Simulation summary

Formula  Space group  Functional  net magnetic moment μ [μB/atom]
VCu7  Fm-3m  r²SCAN+rVV10  0.38